Calculated properties

r2SCAN on HSE06 geometries run on Si, point defect Sc_i, charge +2, spin 1/2, about C3v symmetry, nucleus: Si with 4 Si at 2.36 Å, 4.53 Å from the atom with the most spin, mean of 3 alike (remark: the isotropic part lacks core polarization) finished: ²⁹Si isotropic hf coupling (A_xx + A_yy + A_zz)/3 = -20.2 MHz, b(²⁹Si) (A∥ = a + 2b) = -0.39 MHz
PBEsol on HSE06 geometries run on 4H-SiC, point defect Cr_Si, 4H polytype, charge -1, spin 3/2, on the quasi-cubic site of Si, about Cs symmetry, nucleus: Si with 4 C at 1.85 to 1.91 Å, 3.12 Å from the atom with the most spin, mean of 2 alike (remark: the isotropic part lacks core polarization) finished: ²⁹Si isotropic hf coupling (A_xx + A_yy + A_zz)/3 = -10.9 MHz, b(²⁹Si) (A∥ = a + 2b) = -0.63 MHz